Task: estimate the PBEsol result for a substitutional selenium impurity at the bromine site (4-fold site) in CsLi2Br3 (space group #115) (1 out of 24).
Answer: energy of substitution 3.03 eV

Q: What does PBEsol give for a substitutional titanium impurity at the niobium site in Nb2Mn3Ge (space group #194) (1 out of 12)?
A: The energy of substitution is -0.32 eV.

Q: What does PBEsol give for a substitutional platinum impurity at the lithium site in RbLiCrO4 (space group #173) (1 out of 6)?
A: The energy of substitution is 5.20 eV.

Task: estimate the vdW-DF2 result for a substitutional arsenic impurity at the tellurium site (site 1 of 2) in NbW3Se6Te2 (space group #156) (1 out of 6) (remark: doubtful: it includes the strain energy of another functional's geometry).
Answer: energy of substitution 0.39 eV